DFT results

| Formula | Space group | System | Method | Remark | Result |
|---|---|---|---|---|---|
| Sc4RhGa3 | P4/mmm | (110) surface, 4.7 Å film | HSEsol | - | vacuum work function 3.82 eV |
| Rh8In | I4/mmm | (110) surface, 11.5 Å film | r2SCAN | - | vacuum work function 4.97 eV |
| (100) O4Pb3 surface | Pbam, No. 55 | film thickness 17.0 Å | vdW-DF3-opt1 | doubtful: it includes the strain energy of another functional's geometry | surface energy per unit area 0.42 J m⁻² |
| (010) F6GaPd surface | P-1, No. 2 | film thickness 11.2 Å | r2SCAN | - | surface energy per unit area 0.44 J m⁻² |
| 1T-SiTe2 | - | Sb atom occupying a Te lattice site (SbTe), substituted fraction x = 1/36 | rev-vdW-DF2 | doubtful | DOS near EF (about ±0.4 eV) 0.426 states/eV per atom |
| Co3Fe2Ge | P-3m1, No. 164 | neutral Co on the Fe site (CoFe), calculated in a cell of 36 atoms | r2SCAN | - | net μ_spin per cell 62.98 Bohr magnetons; maximum local spin moment 3.129 Bohr magnetons |
| N4WZn3 | Pmn21, No. 31 | Cd atom occupying a Zn lattice site (CdZn) (site 2 of 2), substituted fraction x = 1/12 | r2SCAN | - | substitutional energy 1.04 eV |
| Ga5InP3Sb3 | P1, No. 1 | neutral Sb on the Ga site (SbGa) (site 2 of 5), calculated in a cell of 24 atoms | mBEEF | - | calculated ε(lowest unoccupied) − ε(highest occupied) 0.000 eV |
| Ra2ZrSnO6 | Fm-3m | neutral Zr vacancy, 40-atom cell, from the pure elements | rev-vdW-DF2 | doubtful: it includes the strain energy of another functional's geometry | formation energy 16.28 eV |
| W4Mo3 | R3m | neutral W vacancy (next to 1 Mo and 7 W), 28-atom cell, Mo-rich | r²SCAN+SOC | doubtful: it includes the strain energy of another functional's geometry | formation energy 3.62 eV |
| Co3Si | Cmcm, No. 63 | - | r2SCAN | - | volume per atom 10.5 Å³/atom |
| CuNiRhZn | F-43m, No. 216 | Co atom occupying a Cu lattice site (CoCu), substituted fraction x = 1/8 | optPBE-vdW | - | DOS near EF (about ±0.4 eV) 1.135 states/eV per atom; DOS spin polarization near EF -27.79 %; net μ_spin per cell 6.446 Bohr magnetons; maximum local spin moment 2.039 Bohr magnetons |